With r²SCAN+rVV10, we obtain for a single Ru adatom at a close-packed step of Cu(100) (remark: this method missed its lab check on metal adatoms; the adatom is metastable, as it's lower once it enters or rearranges the surface) an adsorption energy at the step foot, relative to the free atom (negative = bound) of -4.467 eV.

Calculations on a single Cu adatom at an A step (with a square microfacet) of Ir(111) with RPBE (remark: the same calculation in r2SCAN+rVV10 missed its lab check on metal adatoms) yield an adsorption energy at the step foot, relative to the free atom (negative = bound) of -3.541 eV.